DFT results

We ran DFT-PBE on Ga₂Mn₂S₅ (space group P3̄m1, no. 164) and found that its maximum atomic magnetic moment μ_max is 4.08 μ_B, its μ0M is 0.00 T and its E(lowest non-FM order) − E(FM) is -92 meV per magnetic atom. We ran DFT (r2SCAN) on Cu₄MnMg (space group F4̄3m, no. 216) and found that its maximum atomic magnetic moment μ_max is 4.19 μ_B, its μ0M is 0.60 T, its magnitude of the spin polarization at the Fermi level is 27 % and its E(lowest non-FM order) − E(FM) is 31 meV per magnetic atom. When VMgLiF₇ (space group C2, no. 5) is calculated with r²SCAN+U (remark: the magnetic order is undecided), the maximum atomic magnetic moment μ_max is 0.76 μ_B, the μ0M is 0.11 T and the E(lowest non-FM order) − E(FM) is 0.0 meV per magnetic atom. We ran r²SCANh on PbFCl-type europium oxide chloride (space group P4/nmm, no. 129) and found that its maximum atomic magnetic moment μ_max is 5.93 μ_B, its μ0M is 1.32 T and its E(lowest non-FM order) − E(FM) is 0.0 meV per magnetic atom.